[DFT-HSE06] Ga2SrBaF10 (#44): calculated band gap = 7.42 eV
[DFT-PBEsol] Hg2Cd3SeTe4 (#160): calculated band gap = 0.00 eV